First-principles data

Task: estimate the transition-state theory on rev-vdW-DF2//r2SCAN+rVV10 (no better than guessing on published processes) result for the initial uptake of bis(ethylcyclopentadienyl)ruthenium with no inhibitor on bare Ru(0001) compared with amorphous Si3N4 with 4.3 F and 4.3 NH per nm² (P_prec = 10 Pa) (remark: this method missed its lab check on sticking probabilities; first steps on ideal surfaces, not a film's selectivity; one patch of a glass that a learned potential made; the slab has a lower form; this approach missed its lab check on selectivity; uptake on Ru(0001) may be too high).
Answer: lg of the Ru(0001)/fluorinated Si3N4 uptake rate ratio at 250 °C 21.3 and lg of the Ru(0001)/fluorinated Si3N4 uptake rate ratio at 350 °C 18.1